Computed values

At the binary-encounter-Bethe (BEB) theory on G0W0 levels//ωB97X-D3(BJ) level, gaseous TaHF (name: fluorohydridotantalum) (remark: not checked against measurements; a ground state's spin is unsure) shows a total electron-impact ionization cross section at 8 eV of 0.0587 Å², a total electron-impact ionization cross section at 10 eV of 0.675 Å², a total electron-impact ionization cross section at 12 eV of 1.41 Å², a total electron-impact ionization cross section at 15 eV of 2.54 Å², a total electron-impact ionization cross section at 20 eV of 4.23 Å² and a total electron-impact ionization cross section at 30 eV of 6.16 Å².
At the PBEsol on HSE06 geometries level, the Mn$_{\mathrm{Ga}}$–F$_{\mathrm{N}}$ center in hexagonal gallium(III) nitride (charge +1, spin 5/2, about Cs symmetry, nucleus: Ga with 4 N at 1.91 to 1.97 Å, 3.2 Å from the atom with the most spin, mean of 2 alike) (remark: the isotropic part lacks core polarization) shows an isotropic ⁶⁹Ga hyperfine coupling a of 14.3 MHz and an axial ⁶⁹Ga hyperfine coupling b (A∥ = a + 2b) of 0.85 MHz.
At the r2SCAN+rVV10//rev-vdW-DF2 level, BBr$_{3}$(ads) → BBr$_{2}$(ads) + Br(ads) on the Mo(111) surface (remark: not checked against measurements) shows a reaction energy (each species adsorbed separately) of -0.82 eV.
According to LAK on r2SCAN geometries, an In atom (bonded to 6 O; to 5 O without the defect; 2.96 Å from the defect) at interstitial H (charge -1; as a hydroxyl; nearest metals Ga at 2.5 Å, In at 2.7 Å, In at 2.8 Å, In at 3.0 Å and Ga at 3.0 Å) in amorphous In-Ga-Zn oxide (In:Ga:Zn = 2:3:1) (remark: such values missed their lab check, which had only other elements; a learned potential made the glass; it may ionize in a larger cell; metals trap two of the electrons, and in HSE06 such forms are almost never as stable as charge +1; the sign means little, as η is near 1) has a quadrupole coupling C_Q of ¹¹⁵In of -159 MHz.
According to r2SCAN on HSE06 geometries, the point defect Pd$_{\mathrm{Hf}}$ in monoclinic hafnium dioxide [P2$_{1}$/c] (charge +2, spin 1, about C1 symmetry, nucleus: Hf with 7 O at 2.02 to 2.29 Å, 2.29 Å from the atom with the most spin) (remark: hardly checked against measurements for such a metal; the isotropic part lacks core polarization) has an isotropic ¹⁷⁷Hf hyperfine coupling a of -13.8 MHz and an axial ¹⁷⁷Hf hyperfine coupling b (A∥ = a + 2b) of -0.43 MHz.
At the r2SCAN+rVV10 level, the band of the bend of OH bonded to Si (the higher in wavenumber of 2 such; one mode per cell) at the reacting site after the step O-H* + SiMe3Cl → O-SiMe3* + HCl on amorphous SiO$_{2}$ surface with 4.1 OH groups per nm² (cell area 1.5 nm²) (remark: not checked against measurements; one small patch, and a learned potential made the glass; the product may have lower forms) shows an infrared intensity (per cell, field normal to the surface) of 48 km/mol.
According to RPBE + transition-state theory with a kT/h prefactor, a Si dangling bond back-bonded to three C atoms near the Al$_{2}$O$_{3}$/4H-SiC(0001) interface (0.9 Å into the 4H-SiC from interface 1, the Si face, (0001), of 4H-SiC against Al2O3, total charge 0, reaction: Si-H → bare Si + H on a nearby anion) (remark: one path at one site in one model; the same calculation in HSE06 missed its lab check) has a log10 of the zero-point-corrected forward rate per second (at 125 °C) of -14.3 and a log10 of the zero-point-corrected forward rate per second (at 400 °C) of -3.0.
According to ωB97M-V/SMD//B3LYP-D4, the second transition state in the aqueous cleavage of the Ge-O bond of Ge(OH)3-OGe(OH)3 (a cluster model of GeO2) by OH⁻ (6 further explicit waters, etchant at 1 mol/L, associative path; at this point: Ge-O breaks) has a Ge-O Wiberg bond order (bond to the leaving group) of 0.13, an intrinsic atomic orbital charge on the central Ge of 1.75 e and an intrinsic atomic orbital charge on the leaving O of -1.00 e.